Simulation summary

Calculations on calcite (CaCO3) with BEEF-vdW yield a formation enthalpy of -2.32 eV/atom. Measurements on it find a formation enthalpy of -1207.6 kJ/mol (298 K).